trigonal Ba4 Cs1 O18 Ru4 Sr2 Ti1 in No. 164 was studied in r²SCAN+rVV10, where its formation energy per atom equals -2.33 eV per atom.

monoclinic Bi1 Mg16 N24 Sb7 in No. 6 was studied in r²SCANh, where its formation energy per atom equals -0.48 eV per atom.

tetragonal La2 Mg1 O4 in No. 139 was studied in HSE06, where its formation energy per atom equals -3.18 eV per atom.

CuHgSi3P5 in C2 was studied in HSE06, where its formation energy per atom equals -0.20 eV per atom.

Within r2SCAN, cubic C8 Ta7 in No. 225 (spin polarization neglected) is found to have a formation energy per atom of -0.44 eV per atom.

Rb7Ce4GdS12 in P2/m was studied in r²SCANh, where its formation energy per atom equals -2.00 eV per atom.

rock-salt SnS in Fm-3m was studied in r²SCAN+rVV10, where its formation energy per atom equals -0.43 eV per atom. In experiments on SnS (Pnma), the formation enthalpy is -100 kJ/mol (298 K).

Within r2SCAN, hexagonal N5 Ta4 Ti1 in No. 189 is found to have a formation energy per atom of -1.43 eV per atom.

Within r2SCAN, orthorhombic Bi1 C1 Ca1 F1 O4 in No. 29 is found to have a formation energy per atom of -2.29 eV per atom.

trigonal C1 Hf2 S2 in No. 164 was studied in r2SCAN, where its formation energy per atom equals -1.42 eV per atom.

Within r²SCAN+rVV10, cubic Al1 In1 P2 in No. 216 is found to have a formation energy per atom of -0.51 eV per atom.

clinoenstatite (MgSiO3) was studied in HSE06, where its formation energy per atom equals -2.93 eV per atom. When MgSiO3 (P21/c) is measured, the formation enthalpy is -1548.9 kJ/mol (clinoenstatite, 298.15 K, HF solution calorimetry).